Computed values

When Au3In3N2Sb2 in P4mm (at 0.5 GPa) is calculated with PBEsol, the mean atomic volume is 20.0 Å³/atom. We ran LDA on InSe in I4/mcm and found that its minimum optical phonon frequency ω_min at the Γ point (imaginary modes negative) is -72.31 cm^-1.